Computed values

According to HSE06 on r2SCAN geometries, a Zn atom (neighbours O at 1.87, 1.99 and 2.07 Å; H at 1.72 Å; nearest metal Ga at 2.95 Å; 1.72 Å from the defect) at an O vacancy holding one H (charge 0; as H on metal; the missing O was bonded to 1 Ga and 2 Zn; nearest metals Ga at 1.7 Å, Zn at 2.1 Å, In at 2.6 Å, Zn at 3.0 Å and Zn at 3.4 Å) in InGaZnO4 in the amorphous phase (remark: a learned potential made the glass; this form is never the stable one in HSE06) has a s-projected atomic spin population (PAW sphere) of 0.004 electrons, a p-projected spin density integrated over the atomic PAW sphere of 0.005 electrons and a d contribution to the atomic spin moment inside the PAW sphere of 0.001 electrons.
According to rev-vdW-DF2, the band of the bend of OH bonded to Si (mixed with the Si-O stretch of OH bonded to Si; motion of the slab's own bonds; the higher in wavenumber of 2 such; one mode per cell) at the reacting site before the step O-H* + Si(nPr)Cl3 → O-Si(nPr)Cl2* + HCl on a-SiO2 with 4.1 surface OH sites per nm² (1.5 nm² supercell) (remark: such values missed their lab check in r2SCAN+rVV10; one small patch, and a learned potential made the glass; less sure, as it couples to atoms that were held) has a harmonic vibrational frequency of 852 cm⁻¹.